compound & system & method & remark & result \\
\hline
ZrO$_{2}$ with the monoclinic P21/c structure and dual cation substitution by Ga (3.12%) and Ta (3.12%) & relaxed lattice parameters and positions (zero stress), one Zr$_{30}$GaTaO$_{64}$ SQS, no configurational averaging & LDA & - & mean static permittivity (at fixed strain) 19.8; lowest principal static permittivity (at fixed strain) 16.2; middle principal static permittivity (at fixed strain) 20.7; highest principal static permittivity (at fixed strain) 22.5 \\
o-Hf$_{0.5}$Zr$_{0.5}$O$_{2}$ (Pca2₁, polar) with 3.12% of O sites vacant and uncompensated & film orientation (001), 0% biaxial strain, Hf$_{16}$Zr$_{16}$O$_{62}$ simulation cell, one quasi-random structure & r2SCAN & not checked against measurements & mean static permittivity (at fixed strain) 23.5; static permittivity normal to the film (at fixed strain) 24.3; mean optical permittivity 5.27; static permittivity along the long axis a (at fixed strain) 20.8; static permittivity along b (at fixed strain) 25.5; static permittivity along the polar axis c (at fixed strain) 24.3 \\
polar o-HfO$_{2}$ with 3.12% of the cations replaced by Pb and 1.56% of the O sites left vacant as compensation & relaxed lattice parameters and positions (zero stress), one Hf$_{31}$PbO$_{63}$ SQS, no configurational averaging & r2SCAN & - & mean static permittivity (at fixed strain) 22.2; static permittivity along the long axis a (at fixed strain) 19.9; static permittivity along b (at fixed strain) 23.4; static permittivity along the polar axis c (at fixed strain) 23.1 \\
Hf$_{0.5}$Zr$_{0.5}$O$_{2}$:Al,Y (P21/c monoclinic), Al on 6.25% and Y on 6.25% of cation sites, compensating vacancies on 3.12% of O sites & relaxed lattice parameters and positions (zero stress), one Hf$_{14}$Zr$_{14}$Al$_{2}$Y$_{2}$O$_{62}$ SQS, no configurational averaging & HSE06 & - & mean static permittivity (at fixed strain) 17.7; lowest principal static permittivity (at fixed strain) 15.7; middle principal static permittivity (at fixed strain) 18.2; highest principal static permittivity (at fixed strain) 19.3 \\
polar Pca2₁ phase of Hf$_{0.5}$Zr$_{0.5}$O$_{2}$ doped with N on 3.12% of anion sites and compensated by vacancies on 1.56% of O sites & film orientation (001), 0% biaxial strain, Hf$_{16}$Zr$_{16}$O$_{61}$N$_{2}$ simulation cell, one quasi-random structure & PBEsol & not checked against measurements & mean static permittivity (at fixed strain) 24.0; static permittivity normal to the film (at fixed strain) 24.9; mean optical permittivity 5.41; static permittivity along the long axis a (at fixed strain) 21.3; static permittivity along b (at fixed strain) 25.7; static permittivity along the polar axis c (at fixed strain) 24.9 \\
P21/c ZrO$_{2}$ with 3.12% of the cations replaced by Be, charge-balanced by O vacancies at 1.56% site concentration & on a (001) polar-phase template at +2% epitaxial strain, in its own energetically favored orientation, one Zr$_{31}$BeO$_{63}$ quasirandom configuration & r2SCAN & not checked against measurements & mean static permittivity (at fixed strain) 19.8; static permittivity normal to the film (at fixed strain, with its long axis in the film's plane and its twofold axis in the film's plane) 21.9; mean optical permittivity 4.76; lowest principal static permittivity (at fixed strain) 16.7; middle principal static permittivity (at fixed strain) 20.8; highest principal static permittivity (at fixed strain) 21.9 \\
polar orthorhombic HfO$_{2}$ (space group 29) with a cation-site Si fraction of 6.25% & film orientation (001), +1% biaxial strain, Hf$_{30}$Si$_{2}$O$_{64}$ simulation cell, one quasi-random structure & LDA & not checked against measurements & mean static permittivity (at fixed strain) 23.8; static permittivity normal to the film (at fixed strain) 25.0; mean optical permittivity 5.04; static permittivity along the long axis a (at fixed strain) 19.1; static permittivity along b (at fixed strain) 27.3; static permittivity along the polar axis c (at fixed strain) 25.0 \\
tetragonal (P42/nmc) ZrO2 with Ce on 6.25% of the cation sites & clamped to the polar phase's (001) plane at -2% biaxial strain, in its own lowest orientation, one quasi-random Zr30Ce2O64 cell & r2SCAN & the same calculation in r2SCAN+rVV10 missed its lab check & mean static permittivity (at fixed strain) 41.6; static permittivity normal to the film (at fixed strain, with its fourfold axis in the film's plane) 56.3; lowest principal static permittivity (at fixed strain) 19.6; middle principal static permittivity (at fixed strain) 49.0; highest principal static permittivity (at fixed strain) 56.3 \\
polar o-HfO$_{2}$ with 3.12% of the cations replaced by Ca and 1.56% of the O sites left vacant as compensation & film orientation (001), +1% biaxial strain, Hf$_{31}$CaO$_{63}$ simulation cell, one quasi-random structure & r2SCAN+rVV10 & not checked against measurements & mean static permittivity (at fixed strain) 21.9; static permittivity normal to the film (at fixed strain) 22.6; mean optical permittivity 4.67; static permittivity along the long axis a (at fixed strain) 19.4; static permittivity along b (at fixed strain) 23.6; static permittivity along the polar axis c (at fixed strain) 22.6 \\
aluminum–titanium co-doped tetragonal Hf$_{0.5}$Zr$_{0.5}$O$_{2}$ (P42/nmc), on 12.5% and 6.25% of cation sites respectively, with 3.12% of O sites vacant as compensation & relaxed lattice parameters and positions (zero stress), one Hf$_{13}$Zr$_{13}$Al$_{4}$Ti$_{2}$O$_{62}$ SQS, no configurational averaging & r2SCAN & the same calculation in r2SCAN+rVV10 missed its lab check; the tetragonal cell is distorted, and is tetragonal only on average & mean static permittivity (at fixed strain) 30.2; lowest principal static permittivity (at fixed strain) 18.4; middle principal static permittivity (at fixed strain) 33.0; highest principal static permittivity (at fixed strain) 39.3 \\
Hf$_{0.5}$Zr$_{0.5}$O$_{2}$:La,Sc (P21/c monoclinic), La on 3.12% and Sc on 3.12% of cation sites, compensating vacancies on 1.56% of O sites & relaxed lattice parameters and positions (zero stress), one Hf$_{15}$Zr$_{15}$LaScO$_{63}$ SQS, no configurational averaging & r2SCAN & - & mean static permittivity (at fixed strain) 19.3; lowest principal static permittivity (at fixed strain) 16.3; middle principal static permittivity (at fixed strain) 20.3; highest principal static permittivity (at fixed strain) 21.4 \\
monoclinic (P21/c) HfO2 with Gd on 6.25% of the cation sites and F on 3.12% of the anion sites & stress-free, one quasi-random Hf30Gd2O62F2 cell & r2SCAN+rVV10 & - & mean static permittivity (at fixed strain) 17.1; lowest principal static permittivity (at fixed strain) 14.4; middle principal static permittivity (at fixed strain) 17.8; highest principal static permittivity (at fixed strain) 19.3 \\
polar orthorhombic (Pca21) Hf0.25Zr0.75O2 with Ca on 3.12% of the cation sites and compensating vacancies on 1.56% of the O sites & stress-free, one quasi-random Zr24Hf7CaO63 cell & PBEsol & - & mean static permittivity (at fixed strain) 25.4; static permittivity along the long axis a (at fixed strain) 21.9; static permittivity along b (at fixed strain) 27.2; static permittivity along the polar axis c (at fixed strain) 27.1 \\
polar orthorhombic ZrO$_{2}$ (space group 29) with a cation-site Ce fraction of 12.5% & film orientation (111), 0% biaxial strain, Zr$_{28}$Ce$_{4}$O$_{64}$ simulation cell, one quasi-random structure & PBEsol & not checked against measurements & mean static permittivity (at fixed strain) 29.6; static permittivity normal to the film (at fixed strain) 29.4; mean optical permittivity 5.83; static permittivity along the long axis a (at fixed strain) 24.8; static permittivity along b (at fixed strain) 31.2; static permittivity along the polar axis c (at fixed strain) 32.8 \\
monoclinic (P21/c) ZrO2 with Y on 12.5% of the cation sites and compensating vacancies on 3.12% of the O sites, with the dopants clustered on neighbouring sites & Zr$_{28}$Y$_{4}$O$_{62}$ cell at its equilibrium lattice parameters & LDA & - & mean static permittivity (at fixed strain) 18.6; mean optical permittivity 5.08; lowest principal static permittivity (at fixed strain) 16.0; middle principal static permittivity (at fixed strain) 18.9; highest principal static permittivity (at fixed strain) 20.7 \\
anatase TiO2 with 1 S for O in 8 formula units & stress-free, space group P1, the ideal anatase cell's axes a ≤ b, single domain at 0 K and fixed strain & PBEsol & the same calculation in r2SCAN+rVV10 missed its lab check; functionals give different space groups; the cell is polar, so this may be a frozen ferroelectric's response & mean static permittivity 56.4; static permittivity along a 46.7; static permittivity along b 87.8; static permittivity along c 34.7 \\
scandium- and fluorine-doped tetragonal HfO$_{2}$ (space group P42/nmc) with Sc on 12.5% of the cation sites and F on 6.25% of the anion sites & relaxed lattice parameters and positions (zero stress), one Hf$_{28}$Sc$_{4}$O$_{60}$F$_{4}$ SQS, no configurational averaging & LDA & the same calculation in r2SCAN+rVV10 missed its lab check; the tetragonal cell is distorted, and is tetragonal only on average & mean static permittivity (at fixed strain) 26.0; lowest principal static permittivity (at fixed strain) 19.8; middle principal static permittivity (at fixed strain) 27.6; highest principal static permittivity (at fixed strain) 30.7 \\
SrTiO$_{3}$ perovskite with 1 Ti on Sr sites and 1 strontium vacancy per 8 f.u. & lowest-energy config. found, stress = 0, SG P1, pseudocubic a ≤ b ≤ c, single domain, 0 K, const. strain & PBEsol & the same calculation in r2SCAN+rVV10 missed its lab check; functionals give different space groups; the cell is polar, so this may be a frozen ferroelectric's response; omits the quantum motion that keeps real SrTiO3 non-polar & mean static permittivity 60.9; static permittivity along a 101; static permittivity along b 56.2; static permittivity along c 25.4 \\
monoclinic (P21/c) Hf0.5Zr0.5O2 with Mg on 6.25% of the cation sites and compensating vacancies on 3.12% of the O sites & clamped to the polar phase's (111) plane at 0% biaxial strain, in its own lowest orientation, one quasi-random Hf15Zr15Mg2O62 cell & PBEsol & not checked against measurements; the monoclinic phase is strongly distorted & mean static permittivity (at fixed strain) 26.0; static permittivity normal to the film (at fixed strain, with its long axis at about 55° to the film's normal, its twofold axis at about 55° to the film's normal and the normal within its acute angle) 23.7; mean optical permittivity 4.99; lowest principal static permittivity (at fixed strain) 17.9; middle principal static permittivity (at fixed strain) 24.4; highest principal static permittivity (at fixed strain) 35.6 \\
polar o-ZrO$_{2}$ with 6.25% of the cations replaced by In and 1.56% of the O sites left vacant as compensation & film orientation (111), +2% biaxial strain, Zr$_{30}$In$_{2}$O$_{63}$ simulation cell, one quasi-random structure & r2SCAN & not checked against measurements & mean static permittivity (at fixed strain) 29.2; static permittivity normal to the film (at fixed strain) 27.9; mean optical permittivity 4.96; static permittivity along the long axis a (at fixed strain) 22.2; static permittivity along b (at fixed strain) 30.7; static permittivity along the polar axis c (at fixed strain) 34.8 \\
monoclinic Hf$_{0.5}$Zr$_{0.5}$O$_{2}$ (P21/c) alloyed with Ti at 6.25% of the metal sites & on a (001) polar-phase template at -3% epitaxial strain, in its own energetically favored orientation, one Hf$_{15}$Zr$_{15}$Ti$_{2}$O$_{64}$ quasirandom configuration & LDA & not checked against measurements & mean static permittivity (at fixed strain) 18.3; static permittivity normal to the film (at fixed strain, with its long axis along the film's normal and its twofold axis in the film's plane) 15.4; mean optical permittivity 5.34; lowest principal static permittivity (at fixed strain) 15.2; middle principal static permittivity (at fixed strain) 19.3; highest principal static permittivity (at fixed strain) 20.6 \\
TiO$_{2}$ (rutile, 16 f.u.) with Sc-for-Ti substitution (×3) and interstitial Sc (×1) & configuration: lowest energy found, geometry: stress-free, space group: P1, axes: ideal rutile with a ≤ b, single domain, 0 K, fixed strain & r2SCAN+rVV10 with PBEsol's Born charges and ε∞ & this method missed its lab check; the rutile cell can't hold a distortion that may lower it; undoped rutile TiO2 comes out much too soft & mean static permittivity 50.9; static permittivity along a 47.6; static permittivity along b 47.2; static permittivity along c 57.8 \\
perovskite BaTiO3 & (001) film at +1% biaxial strain, space group Amm2, pseudocubic axes a ≤ b, single domain at 0 K and fixed strain & LDA & the same calculation in r2SCAN+rVV10 missed its lab check; functionals disagree over twofold along one direction; the cell is polar, so this may be a frozen ferroelectric's response & mean static permittivity 134; static permittivity normal to the film 311; static permittivity along a 46.4; static permittivity along b 46.4; static permittivity along c 311 \\
vanadium- and nitrogen-doped tetragonal HfO$_{2}$ (space group P42/nmc) with V on 6.25% of the cation sites and N on 3.12% of the anion sites & relaxed lattice parameters and positions (zero stress), one Hf$_{30}$V$_{2}$O$_{62}$N$_{2}$ SQS, no configurational averaging & LDA & the same calculation in r2SCAN+rVV10 missed its lab check; the tetragonal cell is distorted, and is tetragonal only on average; functionals disagree widely & mean static permittivity (at fixed strain) 62.5; lowest principal static permittivity (at fixed strain) 22.2; middle principal static permittivity (at fixed strain) 64.8; highest principal static permittivity (at fixed strain) 100.5 \\
polar o-Hf$_{0.5}$Zr$_{0.5}$O$_{2}$ with 6.25% of the cations replaced by La and 1.56% of the O sites left vacant as compensation & film orientation (001), 0% biaxial strain, Hf$_{15}$Zr$_{15}$La$_{2}$O$_{63}$ simulation cell, one quasi-random structure & r2SCAN+rVV10 & not checked against measurements & mean static permittivity (at fixed strain) 23.8; static permittivity normal to the film (at fixed strain) 25.6; mean optical permittivity 4.86; static permittivity along the long axis a (at fixed strain) 21.0; static permittivity along b (at fixed strain) 24.8; static permittivity along the polar axis c (at fixed strain) 25.6 \\
ZrO$_{2}$ with the monoclinic P21/c structure and dual cation substitution by Al (12.5%) and Mo (6.25%) & relaxed lattice parameters and positions (zero stress), one Zr$_{26}$Al$_{4}$Mo$_{2}$O$_{64}$ SQS, no configurational averaging & LDA & - & mean static permittivity (at fixed strain) 23.0; lowest principal static permittivity (at fixed strain) 16.5; middle principal static permittivity (at fixed strain) 20.9; highest principal static permittivity (at fixed strain) 31.7 \\
ZrO$_{2}$:Y,Sc (P21/c monoclinic), Y on 3.12% and Sc on 3.12% of cation sites, compensating vacancies on 1.56% of O sites & relaxed lattice parameters and positions (zero stress), one Zr$_{30}$YScO$_{63}$ SQS, no configurational averaging & HSE06 & - & mean static permittivity (at fixed strain) 19.0; lowest principal static permittivity (at fixed strain) 16.3; middle principal static permittivity (at fixed strain) 19.7; highest principal static permittivity (at fixed strain) 21.1 \\